Computed values

1. amorphous InGaZnO_x (In/Ga/Zn molar ratio 1/3/6), O atom (bonded to 1 In and 3 Zn; 3.42 Å from the defect) at an O vacancy with one H 2.4 Å away (charge -1; as H on metal; the missing O was bonded to 2 In, 1 Ga and 1 Zn; the metals nearest to the vacant site are In at 1.7 Å, Ga at 1.9 Å, Zn at 2.3 Å, In at 2.6 Å and Zn at 3.4 Å): HSE06 on r2SCAN geometries (remark: such values missed their lab check; a learned potential made the glass; it may ionize in a larger cell; metals trap two of the electrons, and in HSE06 such forms are almost never as stable as charge +1) quadrupole coupling C_Q of ¹⁷O -2.29 MHz
2. amorphous In-Ga-O with In:Ga = 3:1, O atom (bonded to 3 In and 1 Ga at 2.02 to 2.64 Å), melt-quench model no. 5, without defects: HSE06 on r2SCAN geometries (remark: such values missed their lab check; a learned potential made the glass) quadrupole coupling C_Q of ¹⁷O 2.78 MHz
3. amorphous InGaZnO_x (In/Ga/Zn molar ratio 1/4/1), O atom (bonded to 2 In and 1 Ga at 1.91 to 2.16 Å), melt-quench model no. 3, without defects: r²SCAN (remark: such values missed their lab check; a learned potential made the glass) quadrupole coupling C_Q of ¹⁷O 4.69 MHz, field-gradient asymmetry η 0.45
4. amorphous Ga-Zn-O with Ga:Zn = 1:1, O atom (bonded to 2 Ga and 1 Zn; 2.78 Å from the defect) at an O vacancy holding two H (charge 0; as two H on metals; the missing O was bonded to 2 Ga and 1 Zn; nearest metals Ga at 1.8 Å, Ga at 1.9 Å, Zn at 2.4 Å, Zn at 2.6 Å and Ga at 3.4 Å): HSE06 on r2SCAN geometries (remark: such values missed their lab check; a learned potential made the glass; includes a lasting rearrangement of the glass) quadrupole coupling C_Q of ¹⁷O 4.10 MHz
5. amorphous In-Ga-O with In:Ga = 1:2, O atom (bonded to 1 In and 2 Ga; 3.23 Å from the defect) at an O vacancy with one H 2.3 Å away (charge -1; as H on metal; the missing O was bonded to 1 In and 3 Ga; the metals nearest to the vacant site are Ga at 1.6 Å, Ga at 1.7 Å, Ga at 2.3 Å, In at 2.7 Å and Ga at 3.3 Å): r²SCAN (remark: such values missed their lab check; a learned potential made the glass; metals trap two of the electrons, and in HSE06 such forms are almost never as stable as charge +1) quadrupole coupling C_Q of ¹⁷O 5.45 MHz, field-gradient asymmetry η 0.41
6. amorphous InGaZnO_x (In/Ga/Zn molar ratio 5/1/3), O atom (bonded to 3 In and 1 Ga; 3.45 Å from the defect) at an O vacancy holding one H (charge +1; as H on metal; the missing O was bonded to 2 In and 2 Zn; nearest metals In at 1.9 Å, Zn at 2.0 Å, Zn at 2.4 Å, In at 2.6 Å and Ga at 3.5 Å): r²SCAN (remark: such values missed their lab check; a learned potential made the glass) quadrupole coupling C_Q of ¹⁷O -3.06 MHz, field-gradient asymmetry η 0.68
7. amorphous-phase Ga<sub>2</sub>O<sub>3</sub>, O atom (neighbours Ga at 1.79 Å (which has 4 O), Ga at 1.88 Å (5 O), Ga at 1.99 Å (5 O); 1.44 Å from the defect) at an O vacancy (charge +2; the missing O was bonded to 3 Ga; nearest metals Ga at 1.6 Å, Ga at 2.1 Å, Ga at 2.2 Å, Ga at 3.1 Å and Ga at 3.3 Å): LAK on r2SCAN geometries (remark: such values missed their lab check; a learned potential made the glass; includes a lasting rearrangement of the glass) quadrupole coupling C_Q of ¹⁷O 4.19 MHz, field-gradient asymmetry η 0.44
8. amorphous InGaZnO_x (In/Ga/Zn molar ratio 2/1/3), O atom (bonded to 3 In and 1 Zn; 3.28 Å from the defect) at interstitial H (charge +1; as a hydroxyl; nearest metals Zn at 2.4 Å, Zn at 2.4 Å, In at 2.5 Å, In at 2.6 Å and In at 2.7 Å): LAK on r2SCAN geometries (remark: such values missed their lab check; a learned potential made the glass) quadrupole coupling C_Q of ¹⁷O 1.08 MHz
9. amorphous In-Zn-O with In:Zn = 1:5, O atom (bonded to 4 Zn; 3.27 Å from the defect) at an O vacancy (charge 0; the missing O was bonded to 4 Zn; nearest metals Zn at 1.7 Å, Zn at 1.8 Å, Zn at 1.9 Å, Zn at 2.1 Å and Zn at 3.2 Å): LAK on r2SCAN geometries (remark: such values missed their lab check; a learned potential made the glass; it may ionize in a larger cell; the sign means little, as η is near 1) quadrupole coupling C_Q of ¹⁷O -1.83 MHz
10. amorphous InGaZnO_x (In/Ga/Zn molar ratio 3/1/2), O atom (bonded to 3 In and 1 Zn; 3.84 Å from the defect) at an O vacancy with one H 3.6 Å away (charge -1; as H on metal; the missing O was bonded to 3 In and 1 Ga; the metals nearest to the vacant site are Zn at 1.5 Å, Ga at 1.6 Å, In at 2.5 Å, Zn at 2.8 Å and Zn at 3.5 Å): HSE06 on r2SCAN geometries (remark: such values missed their lab check; a learned potential made the glass; it may ionize in a larger cell; metals trap two of the electrons, and in HSE06 such forms are almost never as stable as charge +1) quadrupole coupling C_Q of ¹⁷O 2.34 MHz
11. amorphous In-Zn oxide (In:Zn = 1:3), O atom (bonded to 3 In and 1 Zn; 3.76 Å from the defect) at an O vacancy holding one H (charge -1; as H on metal; the missing O was bonded to 1 In and 3 Zn; nearest metals Zn at 1.3 Å, In at 2.0 Å, Zn at 2.1 Å, Zn at 2.3 Å and Zn at 3.1 Å): HSE06 on r2SCAN geometries (remark: such values missed their lab check; a learned potential made the glass; it may ionize in a larger cell; metals trap two of the electrons, and in HSE06 such forms are almost never as stable as charge +1) quadrupole coupling C_Q of ¹⁷O 1.79 MHz
12. amorphous In-Zn-O with In:Zn = 5:1, O atom (bonded to 4 In; 3.04 Å from the defect) at an O vacancy holding two H (charge +2; as one H on metal and a hydroxyl; the missing O was bonded to 2 In and 1 Zn; nearest metals Zn at 1.8 Å, In at 2.2 Å, In at 2.5 Å, In at 3.4 Å and In at 3.4 Å): HSE06 on r2SCAN geometries (remark: such values missed their lab check; a learned potential made the glass) quadrupole coupling C_Q of ¹⁷O 2.13 MHz
13. amorphous Ga-Zn-O with Ga:Zn = 1:5, O atom (bonded to 1 Ga and 2 Zn; 2.95 Å from the defect) at an O vacancy holding two H (charge +2; as one H on metal and a hydroxyl; the missing O was bonded to 4 Zn; nearest metals Zn at 1.9 Å, Zn at 2.0 Å, Zn at 2.4 Å, Zn at 2.7 Å and Zn at 3.5 Å): HSE06 on r2SCAN geometries (remark: such values missed their lab check; a learned potential made the glass) quadrupole coupling C_Q of ¹⁷O 5.78 MHz
14. amorphous InGaZnO_x (In/Ga/Zn molar ratio 2/3/1), O atom (bonded to 1 In and 2 Ga; 3.02 Å from the defect) at interstitial H (charge +1; as a hydroxyl; nearest metals Zn at 2.5 Å, Ga at 2.6 Å, In at 2.6 Å, In at 2.7 Å and In at 2.7 Å): HSE06 on r2SCAN geometries (remark: such values missed their lab check; a learned potential made the glass) quadrupole coupling C_Q of ¹⁷O 6.17 MHz
15. amorphous In-Ga oxide (In:Ga = 2:1), O atom (bonded to 3 In and 1 Ga; 3.66 Å from the defect) at an O vacancy (charge +2; the missing O was bonded to 4 In; nearest metals In at 2.2 Å, In at 2.4 Å, In at 2.6 Å, In at 2.7 Å and In at 3.5 Å): HSE06 on r2SCAN geometries (remark: such values missed their lab check; a learned potential made the glass) quadrupole coupling C_Q of ¹⁷O 1.93 MHz
16. amorphous InGaZnO_x (In/Ga/Zn molar ratio 1/1/4), O atom (of a hydroxyl; neighbours Zn at 1.99 Å (which has 4 O), Ga at 2.01 Å (4 O), Zn at 2.25 Å (4 O); H at 0.992 Å; 0.99 Å from the defect) at interstitial H (charge +1; as a hydroxyl; nearest metals Zn at 2.4 Å, Ga at 2.4 Å, Zn at 2.6 Å, In at 2.7 Å and Ga at 3.3 Å): HSE06 on r2SCAN geometries (remark: such values missed their lab check; a learned potential made the glass; includes a lasting rearrangement of the glass; the sign means little, as η is near 1) quadrupole coupling C_Q of ¹⁷O 5.10 MHz, field-gradient asymmetry η 0.89
17. amorphous In-Ga-O with In:Ga = 1:5, O atom (of a hydroxyl; neighbours Ga at 1.95 Å (which has 5 O), In at 2.20 Å (6 O); H at 0.969 Å; 0.97 Å from the defect) at interstitial H (charge -1; as a hydroxyl; nearest metals Ga at 2.5 Å, In at 2.7 Å, Ga at 2.7 Å, Ga at 2.9 Å and Ga at 2.9 Å): LAK on r2SCAN geometries (remark: such values missed their lab check; a learned potential made the glass; metals trap two of the electrons, and in HSE06 such forms are almost never as stable as charge +1; the sign means little, as η is near 1) quadrupole coupling C_Q of ¹⁷O 6.89 MHz, field-gradient asymmetry η 0.98
18. amorphous Ga-Zn-O with Ga:Zn = 5:1, O atom (bonded to 2 Ga and 1 Zn; 2.98 Å from the defect) at an O vacancy holding one H (charge +1; as H on metal; the missing O was bonded to 3 Ga; nearest metals Ga at 1.8 Å, Ga at 2.3 Å, Ga at 3.1 Å, Zn at 3.1 Å and Ga at 3.5 Å): r²SCAN (remark: such values missed their lab check; a learned potential made the glass) quadrupole coupling C_Q of ¹⁷O 5.90 MHz, field-gradient asymmetry η 0.38
19. amorphous-phase In<sub>2</sub>O<sub>3</sub>, O atom (bonded to 4 In at 2.10 to 2.32 Å), melt-quench model no. 5, without defects: HSE06 on r2SCAN geometries (remark: such values missed their lab check; a learned potential made the glass) quadrupole coupling C_Q of ¹⁷O 3.04 MHz
20. amorphous In-Zn oxide (In:Zn = 1:2), O atom (bonded to 4 Zn; 2.99 Å from the defect) at an O vacancy with one H 2.5 Å away (charge -1; as H on metal; the missing O was bonded to 1 In and 3 Zn; the metals nearest to the vacant site are In at 1.6 Å, Zn at 1.8 Å, Zn at 1.8 Å, Zn at 2.1 Å and In at 3.4 Å): HSE06 on r2SCAN geometries (remark: such values missed their lab check; a learned potential made the glass; it may ionize in a larger cell; metals trap two of the electrons, and in HSE06 such forms are almost never as stable as charge +1) quadrupole coupling C_Q of ¹⁷O 1.57 MHz
21. amorphous InGaZnO_x (In/Ga/Zn molar ratio 1/2/1), O atom (bonded to 1 In, 2 Ga and 1 Zn; 2.55 Å from the defect) at interstitial H (charge -1; as H on metal; nearest metals Ga at 1.6 Å, Zn at 2.1 Å, In at 2.8 Å, Zn at 3.0 Å and Zn at 3.2 Å): r²SCAN (remark: such values missed their lab check; a learned potential made the glass; usually not the lowest form at this charge) quadrupole coupling C_Q of ¹⁷O 2.23 MHz, field-gradient asymmetry η 0.39
22. amorphous In-Zn-O with In:Zn = 2:1, O atom (bonded to 3 In and 1 Zn; 3.99 Å from the defect) at interstitial H (charge -1; as a hydroxyl; nearest metals Zn at 2.4 Å, In at 2.8 Å, In at 2.9 Å, In at 3.0 Å and In at 3.1 Å): LAK on r2SCAN geometries (remark: such values missed their lab check; a learned potential made the glass; metals trap two of the electrons, and in HSE06 such forms are almost never as stable as charge +1) quadrupole coupling C_Q of ¹⁷O 2.09 MHz
23. amorphous InGaZnO_x (In/Ga/Zn molar ratio 3/1/1), O atom (bonded to 1 In and 3 Ga at 1.93 to 2.41 Å), melt-quench model no. 7, without defects: r²SCAN (remark: such values missed their lab check; a learned potential made the glass; the sign means little, as η is near 1) quadrupole coupling C_Q of ¹⁷O -2.03 MHz, field-gradient asymmetry η 0.94
24. amorphous Ga-Zn-O with Ga:Zn = 2:1, O atom (bonded to 2 Ga and 1 Zn; 3.89 Å from the defect) at interstitial H (charge -1; as a hydroxyl; nearest metals Ga at 2.5 Å, Ga at 2.7 Å, Ga at 3.1 Å, Ga at 3.3 Å and Ga at 3.3 Å): HSE06 on r2SCAN geometries (remark: such values missed their lab check; a learned potential made the glass; metals trap two of the electrons; includes a lasting rearrangement of the glass) quadrupole coupling C_Q of ¹⁷O 5.29 MHz
25. amorphous InGaZnO_x (In/Ga/Zn molar ratio 5/1/6), O atom (bonded to 3 In and 1 Zn; 2.93 Å from the defect) at an O vacancy (charge +2; the missing O was bonded to 3 In; nearest metals In at 2.1 Å, In at 2.3 Å, In at 2.4 Å, In at 3.0 Å and In at 3.2 Å): LAK on r2SCAN geometries (remark: such values missed their lab check; a learned potential made the glass) quadrupole coupling C_Q of ¹⁷O -1.99 MHz
26. amorphous In-Zn-O with In:Zn = 1:1, O atom (bonded to 2 In and 2 Zn; 3.01 Å from the defect) at interstitial H (charge -1; as H on metal; nearest metals In at 1.8 Å, Zn at 2.6 Å, In at 3.1 Å, Zn at 3.1 Å and Zn at 3.1 Å): HSE06 on r2SCAN geometries (remark: such values missed their lab check; a learned potential made the glass; usually not the lowest form at this charge) quadrupole coupling C_Q of ¹⁷O -2.16 MHz
27. amorphous In-Ga-Zn oxide (In:Ga:Zn = 2:1:2), O atom (bonded to 1 In and 2 Ga; 2.99 Å from the defect) at interstitial H (charge -1; as H on metal; nearest metals Ga at 1.6 Å, Ga at 1.9 Å, Zn at 3.1 Å, In at 3.1 Å and Ga at 3.4 Å): r²SCAN (remark: such values missed their lab check; a learned potential made the glass; usually not the lowest form at this charge; includes a lasting rearrangement of the glass) quadrupole coupling C_Q of ¹⁷O 4.69 MHz, field-gradient asymmetry η 0.34
28. amorphous Ga-Zn oxide (Ga:Zn = 1:2), O atom (bonded to 1 Ga and 3 Zn; 3.75 Å from the defect) at interstitial H (charge -1; as a hydroxyl; nearest metals Zn at 2.4 Å, Zn at 2.4 Å, Zn at 2.7 Å, Zn at 2.9 Å and Ga at 3.3 Å): r²SCAN (remark: such values missed their lab check; a learned potential made the glass; metals trap two of the electrons, and in HSE06 such forms are almost never as stable as charge +1; includes a lasting rearrangement of the glass; the sign means little, as η is near 1) quadrupole coupling C_Q of ¹⁷O -2.62 MHz, field-gradient asymmetry η 0.96
29. amorphous InGaZnO_x (In/Ga/Zn molar ratio 10/1/1), O atom (bonded to 3 In; 2.38 Å from the defect) at an O vacancy with one H 2.3 Å away (charge -1; as H on metal; the missing O was bonded to 3 In; the metals nearest to the vacant site are In at 1.5 Å, In at 1.9 Å, In at 2.3 Å, In at 3.1 Å and In at 3.5 Å): r²SCAN (remark: such values missed their lab check; a learned potential made the glass; it may ionize in a larger cell; metals trap two of the electrons, and in HSE06 such forms are almost never as stable as charge +1) quadrupole coupling C_Q of ¹⁷O 5.42 MHz, field-gradient asymmetry η 0.22
30. amorphous InGaZnO_x (In/Ga/Zn molar ratio 4/1/1), O atom (bonded to 4 In at 2.10 to 2.17 Å), melt-quench model no. 5, without defects: HSE06 on r2SCAN geometries (remark: such values missed their lab check; a learned potential made the glass) quadrupole coupling C_Q of ¹⁷O 1.54 MHz
31. amorphous In-Ga-O with In:Ga = 1:1, O atom (bonded to 3 In; 3.19 Å from the defect) at an O vacancy with one H 3.2 Å away (charge -1; as H on metal; the missing O was bonded to 1 In and 2 Ga; the metals nearest to the vacant site are In at 1.7 Å, Ga at 1.7 Å, Ga at 2.2 Å, Ga at 2.6 Å and Ga at 3.5 Å): LAK on r2SCAN geometries (remark: such values missed their lab check; a learned potential made the glass; metals trap two of the electrons, and in HSE06 such forms are almost never as stable as charge +1; includes a lasting rearrangement of the glass) quadrupole coupling C_Q of ¹⁷O 5.26 MHz
32. amorphous In-Ga-Zn oxide (In:Ga:Zn = 3:2:1), O atom (bonded to 2 In and 1 Ga; 2.74 Å from the defect) at an O vacancy holding one H (charge -1; as H on metal; the missing O was bonded to 2 In and 2 Ga; nearest metals Ga at 1.7 Å, Ga at 1.9 Å, In at 2.9 Å, In at 3.4 Å and In at 3.4 Å): r²SCAN (remark: such values missed their lab check; a learned potential made the glass; it may ionize in a larger cell; metals trap two of the electrons, and in HSE06 such forms are almost never as stable as charge +1; includes a lasting rearrangement of the glass) quadrupole coupling C_Q of ¹⁷O 5.62 MHz, field-gradient asymmetry η 0.66